underdense amorphous InGaZnO4 of density 5.24 g/cm³, Zn atom (bonded to 4 O; 2.60 Å from the defect) at interstitial H (charge +1; as a hydroxyl; nearest metals Zn at 2.5 Å, Zn at 2.6 Å, Zn at 2.6 Å, In at 2.7 Å and In at 3.2 Å)
functional: HSE06 on r2SCAN geometries
remark: such values missed their lab check; a learned potential made the glass; includes a lasting rearrangement of the glass; the sign means little, as η is near 1
nuclear quadrupole coupling constant C_Q of ⁶⁷Zn: -12.1 MHz

zinc-blende Si0.5Ge0.5, Rh_Si, ordered alloy, lowest-energy configuration for each charge state
functional: HSE
remark: the same atoms are lower as another defect; not checked against measurements
CTL (+1/0) referenced to the valence band edge, cell volume changed hydrostatically by -1.5%: 0.503 eV
CTL (+1/0) referenced to the valence band edge, cell volume changed hydrostatically by +1.5%: 0.506 eV
charge transition level ε(+1/0) relative to the VBM at -2% biaxial strain in the (001) plane, most favorable defect orientation: 0.277 eV
charge transition level ε(+1/0) relative to the VBM at +2% biaxial strain in the (001) plane, most favorable defect orientation: 0.263 eV
thermodynamic transition level (+1/0) relative to the valence band maximum, uniaxial stress along [110] giving -1% strain, energetically preferred orientation: 0.405 eV
thermodynamic transition level (+1/0) relative to the valence band maximum, uniaxial stress along [110] giving +1% strain, energetically preferred orientation: 0.401 eV